First-principles data

| crystal | space group | case | method | remark | maximum zone-center phonon frequency (no LO-TO splitting) [1/cm] |
|---|---|---|---|---|---|
| tetragonal Ba2HFI2 | #115 | in the unit cell of Ba2HFBr2 | r²SCAN | without LO-TO splitting | 844 |
| rhombohedral Ba4N2HI | #166 | uniaxial strain ε = +1.5% along [0001] | r²SCAN | without LO-TO splitting | 698 |
| L12 Fe3Ge | - | uniaxial strain ε = -2% along [111] | r²SCAN | without LO-TO splitting | 306 |
| SrPbTi2O6 | Pmm2 | - | PBEsol | without LO-TO splitting | 718 |
| Co7Al | Fm-3m | +1.5% uniaxial strain along [001] | PET-OMat-S (machine-learned potential) | without LO-TO splitting | 363 |
| Mg4ZnCd3Hg4 | P-43m | - | r²SCAN | without LO-TO splitting | 212 |
| trigonal Si3C | #164 | +3% strain along the [11-20] axis, no transverse cell relaxation | GFN1-xTB (tight binding) | without LO-TO splitting | 644 |
| Rb2WOCl5 | I4mm | -0.75% uniaxial strain along [001] | PBEsol | without LO-TO splitting | 950 |
| Zr4CN3 | Pmmm | - | HSE06 | without LO-TO splitting | 592 |
| Si2Ge3C | Imm2 | +1.5% shear strain between [010] and [100] | r²SCAN | without LO-TO splitting | 651 |
| monoclinic MoWSnS6 | #8 | - | r2SCAN+D3(BJ) | without LO-TO splitting | 432 |
| Mg6Hf2ZrIn3 | C2/m | at 6 GPa | MACE-MPA-0 (machine-learned potential) | without LO-TO splitting | 274 |
| tetragonal In3Y2La | #123 | - | PET-OMat-S (machine-learned potential) | without LO-TO splitting | 141 |
| orthorhombic ordered Sr0.5Ca0.5F2 | #65 | - | r²SCAN | without LO-TO splitting | 418 |
| rhombohedral ordered Sr2AsBr0.5I0.5 | #166 | - | HISS | without LO-TO splitting | 191 |
| rhombohedral WY6O12 | #148 | uniaxial strain ε = -2.4% along [0001] | HSE06 | without LO-TO splitting | 836 |
| rhombohedral SnPb3STe3 | #160 | - | PBEsol | without LO-TO splitting | 181 |
| orthorhombic AuPtIrMn | #47 | in the unit cell of TiIrPtAu | HSE06 | without LO-TO splitting | 218 |
| trigonal Bi2Ba3 | #164 | - | PBEsol | without LO-TO splitting | 96 |
| tetragonal Co2CaGe2 | #139 | in the unit cell of BaCo2Ge2 | r²SCAN | without LO-TO splitting | 277 |
| trigonal Cu3CsSSe | #156 | - | r²SCAN | without LO-TO splitting | 406 |
| CaMgYWO6 | Cm | - | r²SCAN | without LO-TO splitting | 774 |
| tetragonal In3BN2P2 | #115 | - | PBEsol | without LO-TO splitting | 635 |
| rhombohedral ordered In0.6Al0.4As | #160 | under 3 GPa pressure | SevenNet-l3i5+D3(BJ) (machine-learned potential) | without LO-TO splitting | 361 |